aqueous [Hf(SO4)(OH)2(H2O)3], distorted octahedral, singlet, ligand bound by 1 sulfuryl O; ligand, in any protonation state: sulfate
functional: ωB97M-V/SMD//B3LYP-D4 with no outer waters
HOMO energy: -10.222 eV
LUMO energy (may be a diffuse state): 0.561 eV
continuum solvation energy: -272.3 kJ/mol
dipole moment: 20.81 D

amorphous InGaZnO4 (cooled at 270 K/ps), O atom (bonded to 1 In, 1 Ga and 1 Zn at 1.79 to 2.06 Å), defect-free, quenched sample 8
functional: HSE06 on r2SCAN geometries
remark: such values missed their lab check; a learned potential made the glass
quadrupole coupling C_Q of ¹⁷O: 5.80 MHz

CH$_{2}$C(C)CCCH(a) → CH$_{2}$C(C)C(a) + CHC(a) on the ruthenium (10$\bar{1}$5) surface
functional: optB88-vdW//rev-vdW-DF2
remark: the same calculation in rev-vdW-DF2 missed its lab check
activation barrier from the adsorbed reactant: 1.07 eV

suspended 6-cation-layer-thick TiO$_{2}$ membrane cut parallel to the (001) plane of anatase (I41/amd), -2% in-plane biaxial strain, unpassivated
functional: r2SCAN+rVV10
remark: not checked against measurements
mean cation Bader charge in cation layer 1 (counted from the surface, mean of both faces): 2.29 e
mean cation Bader charge in cation layer 2 (counted from the surface, mean of both faces): 2.36 e
mean cation Bader charge in cation layer 3 (counted from the surface, mean of both faces): 2.36 e